Calculated properties

At the r²SCAN level, DyLuS3 in Pnma shows a formation energy per atom of -2.3 eV atom⁻¹.

According to GGA-PBE, the silicon dimer capped by H₃CO (left) and H (right) has a steric and strain contribution to the energy of 0.10 eV per dimer and an ionization energy EI of 4.00 eV.

At the DD-RSH-CAM with spin-orbit coupling level, CsICl₂ in R3̄m shows a calculated difference between the lowest direct and fundamental band gaps (E_dir − Eg) in DD-RSH-CAM of 0.25 eV.

According to PBE, hBN:C [C_B at (0,0), (1,0), (1,1) + C_N at (0,0), (1,0), (2,1), strain (0%, +1.4%)] has a ZPL position of 1.998 eV, a S (Huang-Rhys factor) of 2.06, a change in permanent dipole moment Δμ of 13.3 D and an excitation energy of the triplet state of 1.61 eV.

According to GGA-PBEsol, SmRuGe (samarium ruthenium germanide) in P4/nmm has a mass per unit volume of 8.96 g/cm³ and a density of states at the Fermi energy of 0.85 per eV per atom.

According to r²SCAN, CsLi₄Pb₂Cl₁₃ (cesium lithium lead chloride) in P1̄ has a formation energy per atom of -1.5 eV atom⁻¹.

According to learned potential, on a structure that it relaxed and DFT didn't, the (011) face of RuP (ruthenium phosphide) in Pnma has a ΔE_ads of H* (MLFF energy, MLFF-optimised geometry) of -0.33 eV, an energy of adsorption of CH₃ from a machine-learning force field (MLFF) at the MLFF-relaxed geometry of -0.06 eV and a ΔE_ads(H) − ΔE_ads(CH₃) (MLIP energies, MLIP-relaxed geometry) of -0.27 eV.

At the r²SCAN level, KAuAlP (potassium gold aluminum phosphide) in P3m1 shows a calculated Eg^dir of 1.39 eV.

At the r²SCAN level, intermetallic MgCuZn in Imma shows a mass per unit volume of 5.72 g/cm³, an energy above the convex hull of competing phases of -19 meV per atom, an atomization energy per atom of 2.57 eV atom⁻¹ and a density of states at the Fermi energy of 0.23 per eV per atom.

According to r²SCAN, the (001) face of intermetallic Sr₂Pd₆Tl in C2/m has a workfunction of 3.3 eV.

According to PET-MAD, anharmonic (SCPH), at 300 K, on a structure that the potential relaxed and DFT didn't, Th₁₆As₂O₂₉ in I4̄2m (temperature: 300) has a MLIP-based SCPH volume V at T = 300 K of 16.27 Å³ per atom.

At the r²SCAN level, Cs₂WO₄ (cesium tungsten oxide) in Pnma shows a formation energy per atom of -2.4 eV atom⁻¹.

At the r²SCAN level, La₃Ta₂N₆ (lanthanum tantalum nitride) in C2/m shows a formation energy per atom of -1.2 eV atom⁻¹.

According to GGA-PBE, the (101̄0) face of BaIr₃B₂ (barium iridium boride) in P6/mmm has a surface energy of 1.4 J m-2.

According to r2SCAN+rVV10, TlYTe₂ (thallium yttrium telluride) in P3̄m1 has a net spin moment of 0.0 μB per atom.

According to r²SCAN, the (210) surface of NiAsSe in P213 (no spin) has a surface energy of 0.7 J m-2.